DFT results

Al7P2As3N2 (R3m)
functional: HSE06
formation enthalpy: -0.55 eV per atom